Computed values

| Formula | Space group | System | Functional | Remark | Result |
|---|---|---|---|---|---|
| rhombohedral copper aluminium ditelluride | R3m | +3% axial strain in the [1-100] direction | r²SCAN-L | - | density of states within about 0.2 eV of the Fermi level 0.089 states/eV per atom; energy relative to the unstrained cell 4.433 meV/atom; uniaxial stress, positive in tension 1.782 GPa |
| orthorhombic PbZnAg2S2Te2 | Fmm2 | - | HSE06 hybrid DFT | - | density of states within about 0.2 eV of the Fermi level 0.138 states/eV per atom |
| Cu2Al7 | P-31m | on the lattice of Ag2Al7 | MS-B86bl | doubtful | density of states within about 0.2 eV of the Fermi level 0.359 states/eV per atom |
| ZrWV4 | F-43m | - | OFR2 | - | density of states within about 0.2 eV of the Fermi level 1.496 states/eV per atom |